lone Ge adatom on an octahedrally coordinated (1T) PtSe₂ monolayer by GGA-PBEsol (remark: the same calculation in r2SCAN+rVV10 missed its lab check on barriers) → lowest-barrier direction's hop activation energy 0.745 eV
one adsorbed Co atom on an Ta(100) substrate by RPBE (remark: the same calculation in r2SCAN+rVV10 missed its lab check on barriers) → lowest-barrier direction's hop activation energy 1.297 eV
adsorbed Ta monomer on compressively strained Ti(0001) (3%, biaxial) by GGA-PBEsol (remark: not checked against measurements; the program warned about an electronic state; the clean slab's structure differs between functionals) → lowest-barrier direction's hop activation energy 0.125 eV
one adsorbed Si atom on an Ru(101̄0) substrate by r2SCAN+rVV10 (remark: this method missed its lab check on barriers; the slab's magnetism may be an artefact) → lowest-barrier direction's hop activation energy 0.623 eV, surface migration energy by the hopping mechanism, second easiest direction 1.323 eV